AlB2-type HfB2 [P6/mmm], neutral O interstitial, 24-atom cell, Hf-rich by MACE-MPA-0 (machine-learned potential) -> formation energy 0.58 eV
AlCuLaSi2 [No. 119], (100) slab, film thickness 6.1 Å by HSE06 hybrid DFT -> work function 3.79 eV
orthorhombic perovskite lanthanum indate by TM (remark: doubtful: it includes the strain energy of another functional's geometry) -> E_f -2.67 eV/atom
Cd5ZnS5Se [No. 3] by r2SCAN meta-GGA -> me* 0.15 m₀
Ba4As [No. 221] by r2SCAN+rVV10 -> DOS within ~0.4 eV of EF 1.039 states/eV per atom
YB6 (yttrium hexaboride) [No. 221], Sc dopant on an Y site (Sc(Y)), 1 out of 4 by HSE06 hybrid DFT -> DOS within ~0.4 eV of EF 0.115 states/eV per atom
chalcopyrite magnesium silicon phosphide, Re dopant on a Mg site (Re(Mg)), 1 out of 16 by r2SCAN meta-GGA -> ΔE_sub 3.66 eV
Ca3InGa, (001) film, about 8 Å thick ({110} on the underlying tetragonal axes), with Y for the outermost Ca by HISS (remark: doubtful) -> DOS within ~0.2 eV of EF 0.742 states/eV per atom